Within hybrid DFT (HSE06), ordered Rb₀.₅Na₀.₅PbSb₀.₂₅As₀.₇₅ in Cm (ε_biax = +2% in the (001) plane) (remark: doubtful) is found to have a m_e* of 0.24 m_e. ordered Cd₀.₆Zn₀.₄Se₀.₆Te₀.₄ in Cm was studied in hybrid DFT (HSE06), where its calculated lowest direct bandgap equals 1.344 eV. Within HSE06+D3(BJ), beta-oxygen (O) is found to have a calculated energy band gap of 4.43 eV. GaI₃Na₂ in C2/m (ordered C2/m structure) was studied in SCAN, where its calculated energy band gap equals 3.32 eV.